ωB97M-V/SMD//B3LYP-D4 gives the aqueous oxidation of the Si-Sb bond of SiH2(OH)-SbH2 (a cluster model of antimony-doped silicon) by H2O2 with F⁻ (3 further explicit waters, etchant at 1 mol/L, its parts already together, multistep oxidation) (remark: this method missed its lab check) a ΔG‡(TS1) vs. separated reactants (Si–O formation + H transfer, 25 °C) of 47.9 kJ mol⁻¹, a ΔG(INT1, adduct) at 25 °C relative to separated reactants of 43.3 kJ mol⁻¹, a ΔG(separated reactants → Int2) at 25 °C, with the bond cleaved and a new substituent on the central atom of 26.0 kJ mol⁻¹, a Gibbs energy of the third transition state relative to the separated reactants (Sb-O forms, O-O breaks and 3 H transfers, 25 °C) of 68.6 kJ/mol and a ΔG_PC relative to isolated reactants (T = 25 °C) of -409.6 kJ mol⁻¹. HSE predicts that In_i migration in AlAs (path: the lowest for long-range travel, charge +3) (remark: not checked against measurements) has a diffusion energy barrier of 1.52 eV. optB88-vdW//rev-vdW-DF2 gives the reaction Rh(Me-amd)(CO)2* → Rh(Me-amd)(CO)* + CO* on Rh(111) precovered with 7.6 CO per nm² (1.57 nm² cell, Me-amd: N,N'-dimethylacetamidinate) (remark: the same calculation in rev-vdW-DF2 missed its lab check on clean surfaces' barriers; the top lies below the separated reactants or products) an energy barrier for the surface reaction from the adsorbed initial state of -0.03 eV and a difference in gas-referenced transition-state energy between the covered and clean surfaces (covered − clean) of 0.67 eV. harmonic transition-state theory on RPBE//rev-vdW-DF2 predicts that Ru(acac)2(CO)2* -> Ru(CH3C(O)CHC(CH2)O)(acac)(CO)2* + H* on Ru(10-15), B precoverage 10.6 per nm² (1.69 nm² cell, acac: acetylacetonate) (remark: the surface itself rearranges; the search may have missed a lower arrangement of the layer; may be too fast, as any rise to the separated fragments isn't counted) has a log10(k_f/s⁻¹) at 200 °C of 7.1, a log10(k_f/s⁻¹) at 300 °C of 8.1 and a log10(k_f/s⁻¹) at 400 °C of 8.8. r²SCAN predicts that an Mo atom dissolved interstitially in amorphous Hf2Si2O5N2 (charge +4, mean over cells' lowest sites) (remark: this method missed its lab check; a learned potential made the glass) has a d_NN of Mo of 1.90 Å. TASK predicts that interstitial O near the interface of amorphous Al2O3 on amorphous SiO2 (4.7 Å into the amorphous Al2O3 from interface 1, bonded to 2 Al + 1 O at charge +1, bonded to 3 Al at charge -2) (remark: one site in one model; includes a wider rearrangement of the stack; the defect moves or rebonds away from this site; not converged with the cell's size; its depth differs with its charge; the same calculation in HSE06 missed its lab check) has an effective correlation energy U_eff at charge state -1 of -0.70 eV. rev-vdW-DF2//r2SCAN+rVV10 predicts that a neutral Te atom on As's site in adsorbate-free GaAs(001)-β2(2×4) (2.55 nm² cell) (remark: r2SCAN+rVV10 missed its lab check; the reference has a trapped carrier, so it depends on that one's depth) has a segregation energy L7 → L1 (negative = favourable) of -0.76 eV, a segregation energy from the seventh atomic layer to the third atomic layer (a fourfold site) (negative if favourable) of -0.28 eV, a segregation energy from the seventh atomic layer to the third atomic layer (a threefold site next to one anion) (negative if favourable) of -0.61 eV and a layer-7-to-layer-5 segregation energy, negative if favourable of -0.20 eV. r²SCAN gives titanium-site tin in anatase TiO2 (space group I41/amd, no. 141) (net spin 1 μB at charge +1 and 0 μB at charge 0) (remark: one charge would lose its carrier to a band) a ΔQ (+1/0) of 1.96 amu^½ Å and a max. atomic displacement, +1/0 of 0.14 Å. r2SCAN ΔSCF on r2SCAN+rVV10 geometries predicts that a Cl atom (bonded to Ta; Cl-Ta 2.26 Å) of intact adsorbed TaCl5 on α-quartz SiO2(0001) with 9.7 geminal silanols per nm² (coverage 0.70 per nm²) (remark: not checked against measurements) has an E_B(Cl 2p3/2) minus mean E_B of the 5 Cl bonded to Ta in gaseous TaCl5 of -0.68 eV, an initial-state Cl 2p3/2 core-level shift vs. Cl bonded to Ta in gas-phase TaCl5, averaged over 5 such atoms of 0.02 eV and a final-state effect on the Cl 2p3/2 BE shift, referenced to Cl bonded to Ta in the gas-phase TaCl5 molecule (average of 5 such atoms) of -0.70 eV. RPBE//r2SCAN+rVV10 predicts that the etch step (*Si)2(*SiF)SiF → the surface without it + SiF2(g) (SiF2 leaving, with its neighbour's F; doped with As; As in place of a subsurface Si, two bonds from the site) on Si(100)-(2×1), with one F on each dimer atom (1.18 nm² cell) (remark: r2SCAN+rVV10 missed its lab check on barriers; a state is metallic, and so sensitive to the k-mesh; for the first to leave a perfect terrace; for very heavy doping, and the dopant's effect is uncertain by about 0.1 eV; the saddle may be that of another motion) has an E_act of 3.28 eV, a reverse barrier from an intermediate of 0.87 eV and a maximum energy increase from any state to any later state along the reaction path, counting desorption of 3.28 eV. HSE gives hydrogen interstitial near the interface between orthorhombic HfO2(100) and amorphous Al2O3 (1.5 Å into the orthorhombic HfO2 from interface 1, bonded to 1 Hf + 1 O at charge +1, bonded to 2 Hf at charge -1) (remark: one site in one model) a net spin moment of the cell at charge -1 of 0.00 Bohr magnetons, a nearest-neighbor distance of the H atom, to Hf, charge state -1 of 1.955 Å and an IAO atomic charge of H for the defect in charge state -1 of -0.25 e. PBEsol ΔSCF on r2SCAN+rVV10 geometries gives a C atom (bonded to O and 2 C, and to Mo of the surface; C-O 1.42 Å, C-C 1.47 to 1.51 Å, C-surface Mo 2.36 Å; one of 2 alike) of intact adsorbed Ru(acac)3 on bare Mo(110) slab (coverage 0.65 per nm²) (remark: not checked against measurements; partly dissociated, with a bond stretched by over 18%; at best metastable, as a reacted form is lower) a C 1s BE shift from C with 4 bonded H neighbors in CH4 vapor (WF of the adsorbate-free surface added) of -0.48 eV. r2SCAN-D4//ωB97X-D3(BJ) predicts that the gas-phase dissociative electron attachment e⁻ + WCl5(OSiMe3) → WCl5⁻ + OSiMe3 (remark: not checked against measurements) has an E_th (thermochemical, 0 K) of 0.56 eV. ωB97M-V//ωB97X-D3(BJ) predicts that the gas-phase dissociation YCl2(OSiMe3)⁻ → YCl2⁻ + OSiMe3 (remark: not checked against measurements) has a dissociation energy at 0 K of 5.36 eV. DD-r2SCAN predicts that Be on Si's site next to Ti on Si's site in 4H-SiC (space group P63mc) (on the hexagonal site of Si and the quasi-cubic site of Si, net spin 1 μB at charge -1 and 0 μB at charge -2) (remark: such values missed their lab check) has a vertical emission energy for recombination of a conduction band electron with the defect in charge state -1 of 1.50 eV, a vertical absorption energy for exciting an electron from the defect at charge -2 to the conduction band of 2.71 eV, an E_em^vert (h⁺ capture, initial q = -2) of 0.79 eV and an E_abs for hole photoemission to the valence band from q = -1 (vertical) of 2.00 eV. DD-RSH-CAM predicts that cadmium-site indium in CdTe (remark: this method missed its lab check) has an upper limit of the stable charge-state range of 1 e and a minimum stable charge state of 0.00 e. HSE06 ΔSCF gives a Si atom (bonded to 4 O at 1.60 to 1.74 Å; 2.9 Å from the defect's centre; 0.3 Å into the amorphous SiO2 from the interface) at an O vacancy (charge 0; 1.3 Å into the amorphous SiO2 from the interface) in a stack of amorphous SiO2 on β-Ga2O3(-201) (remark: atoms' shifts narrowly missed their lab check; one small model of the interface; the frozen core made Si's shifts 12% too large in test molecules) a Si 2p chemical shift from the average binding energy in the bulk-like region of the amorphous SiO2 in the absence of the defect of 0.33 eV. HSE06 on r2SCAN geometries predicts that the metal atom (of those within 4 Å) whose 1s level changes most at interstitial H (charge +1) in amorphous In-Ga oxide (In:Ga = 1:2) (remark: such values missed their lab check, which had only other elements; a learned potential made the glass; some sites aren't minima in HSE06; some sites include a lasting rearrangement of the glass) has a mean magnitude of the ¹¹⁵In quadrupolar coupling constant C_Q over 11 sites where that atom is In of 253 MHz, a lowest absolute value of C_Q(¹¹⁵In) across 11 sites occupied by indium of 154 MHz, a max. absolute ¹¹⁵In QCC (C_Q, 11 In sites) of 445 MHz, a SD (1σ) of abs(C_Q) for ¹¹⁵In over 11 In sites of 90 MHz, a mean absolute nuclear quadrupole coupling constant C_Q of indium-115 across the 3 sites with 5 bonded oxygen neighbours of 218 MHz and a mean absolute nuclear quadrupole coupling constant C_Q of indium-115 across the 7 sites with 6 bonded oxygen neighbours of 264 MHz. rev-vdW-DF2 gives the elementary step AlH(CH3)2* → AlH(CH3)* + CH3* on NiAl(110) (Al/Ni termination) precovered with 2.4 Cp per nm² (1.64 nm² cell) (remark: the search may have missed a lower arrangement of the layer) an Al–C distance in the transition state, breaking bond of 2.97 Å, a magnitude of the imaginary frequency at the transition state in the rigid-slab approximation of 75 cm⁻¹, a Bader charge on the adsorbate in the transition state (net) of -0.10 e and a ZPE difference between transition state and initial state of -0.03 eV. optB88-vdW on rev-vdW-DF2 geometries gives an ordered monolayer of C6H6O (R-OH → RO* + H*, R = phenyl, H* on a surface anion) on pristine (110) surface of rutile GeO2 (remark: not checked against measurements; sensitive to the slab's thickness; a small difference, which magnifies errors) a reaction energy ΔE_r per molecule inserted into the monolayer (from 2.80 to 3.74 molecules/nm², negative if downhill) of -1.0 eV. r2SCAN+rVV10 predicts that a C atom (in C9H17N2Zr; bonded to 3 H and N; 0.9 Å above the adsorbate-free surface's top heavy atom) of the adsorbed product of the step O-H* + ZrCp(NMe2)3 → O-Zr(C5H5)(NMe2)2* + HNMe2 on hydroxylated bixbyite In2O3(111), with 3.4 bridging OH per nm² (coverage 0.56 per nm²) (remark: the product may have lower forms) has a bond distance R(C–H) of 1.10 Å and a bond distance R(C–N) of 1.47 Å. HSE06 on r2SCAN geometries gives a Zn atom (bonded to 4 O; 3.65 Å from the defect) at interstitial H (charge +1; as a hydroxyl; nearest metals Zn at 2.4 Å, Zn at 2.4 Å, Zn at 2.5 Å, Zn at 2.6 Å and Zn at 2.8 Å) in a-GaZnO (Ga:Zn = 1:5) (remark: such values missed their lab check; a learned potential made the glass; includes a lasting rearrangement of the glass) a ⁶⁷Zn quadrupole coupling constant (C_Q) of -11.2 MHz. r2SCAN+rVV10 with HSE06 band edges gives bismuth-site indium in BiSbTe3 (space group P2/m, no. 10) (an ordered alloy, with the pure elements as reservoirs) (remark: an unsure finite-size correction; not checked against measurements) a defect formation energy E^f for a mid-gap Fermi level of -0.24 eV and a q minimizing the formation energy E_f(q) at E_F = E_g/2 above the VBM of 0.00 e. RPBE at r2SCAN's lattice predicts that a silicon–aluminum defect pair (Si_Hf–Al_Si) in hafnon (HfSiO4) (charge -2, C1 symmetry, local vibrational mode: the 2nd highest of 2, mainly a stretch of O-Al, in a phonon gap) (remark: its lab check passed, but had no case like this) has a harmonic wavenumber ν̃ of 815 cm⁻¹. r²SCAN gives an O atom (bonded to 2 In and 1 Zn; to 2 In and 2 Zn without the defect; 2.97 Å from the defect) at an O vacancy holding two H (charge 0; as two H on metals; the missing O was bonded to 2 In and 2 Zn; nearest metals Zn at 2.0 Å, In at 2.1 Å, Zn at 2.5 Å, In at 2.7 Å and In at 3.4 Å) in a-InZnO (In:Zn = 1:1) (remark: not checked against measurements; a learned potential made the glass; the structure isn't a minimum in HSE06; with the core hole its sign may differ) an initial-state O 1s binding energy relative to the average for oxygen in the defect-free film of -0.31 eV and an O 1s binding energy shift in the initial-state approximation, relative to the same atom without the defect of -0.20 eV. HISS predicts that N_O with added F near the a-SiO2/a-InGaZnO4 interface (6.5 Å into the amorphous InGaZnO4 from interface 1) (remark: one site in one model; the glass itself may hold the carrier; includes a wider rearrangement of the stack; an unsure charge correction; its depth differs with its charge; the same calculation in HSE06 missed its lab check) has a (+3/-2) charge transition level above the a-InGaZnO4 VBM of 2.82 eV. r²SCAN gives phosphorus at an interstitial site in Ti (space group P63/mmc, no. 194) (most stable site, P next to 6 Ti) a net Bader charge of phosphorus of -2.02 e and a V_Bader(P) of 20.7 Å3. RPBE//rev-vdW-DF2 gives N loss from CH3C(CH2)(CH3)N* to give CH3C(CH2)CH3* and N* on the Si-terminated (110) facet of Mo3Si already carrying 14.8 Si adatoms per nm² (1.35 nm² cell) (remark: the surface itself rearranges; an adsorbed state may be short-lived; the layer has a lower arrangement that the search missed; the layer rearranges into a lower form than its reference; the barrier may be too low, as DFT didn't follow the whole path) an energy barrier for the surface reaction from the adsorbed initial state of 0.57 eV. binary-encounter-Bethe (BEB) theory on G0W0 levels//ωB97X-D3(BJ) predicts that gaseous SiBr(NMe2)3 (name: bromotris(dimethylamino)silane) (remark: this method missed its lab check) has a peak value of the total electron ionisation cross-section Q_ion of 33.3 Å². r2SCAN ΔSCF on r2SCAN+rVV10 geometries gives an O atom (bonded to Si of the surface; accepting 2 H bonds from N) of reacted O2 (split into O (on Si) and H2NO (with NH2 from the slab, with no bond to the surface)) on NH2/NH-terminated β-Si3N4(10-10) with 4.5 NH2 nm⁻² and 4.5 NH nm⁻² (coverage 0.76 per nm²) (remark: not checked against measurements; other products may be lower; less sure, as electrons probably drifted into a level that the hole pulls down) an O 1s core-level shift with respect to O bound to 2 H atoms in gaseous H2O of -6.30 eV and a final-state component ΔE_final of the O 1s shift from O bonded to 2 H in H2O gas of -4.67 eV. HSE predicts that an interstitial O atom close to the interface between SiO2 and 4H-SiC(11-20) (1.7 Å into the 4H-SiC from interface 2, bonded to 3 Si at charge +2, bonded to 1 C + 1 Si at charge -2) (remark: one site in one model; one charge is only metastable; includes a wider rearrangement of the stack; this method missed its lab check; includes rebonding) has a vertical (-1 → 0) level relative to the valence band maximum of 4H-SiC of 0.42 eV, a reorganization energy in the final charge state, q = -1 → 0 of 2.76 eV and a ΔQ (0/-1) of 7.2 amu^½ Å. HSE06 on r2SCAN geometries gives heavily sulfur-doped InN (P63mc, 6.25% of the nitrogen replaced, 2.0×10²¹ dopant atoms/cm³) (periodic array of neutral dopants, at the undoped r2SCAN lattice, no spin-orbit coupling) (remark: not checked against measurements) a doped-to-undoped band velocity ratio at the Fermi surface, corrected for supercell band folding of 1.01, an unfolded spectral weight at the Fermi wave vector k_F of 93 %, a fraction of the band's weight on sulfur at the Fermi surface of 1.8 % and a pre-doping band weight on the replaced atom at E_F of 3.8 %.